DFT results

Calculations on a Si vacancy near the interface of nitrided SiO2 on the polar faces of 4H-SiC (3.2 Å into the 4H-SiC from interface 1, the Si face, (0001), of 4H-SiC against nitrided SiO2) with HSE06 (remark: one site in one model; the defect moves or rebonds away from this site; a broken-symmetry spin state; this method missed its lab check) yield a thermodynamic transition level ε(0/-2) relative to the 4H-SiC valence band maximum of 2.16 eV.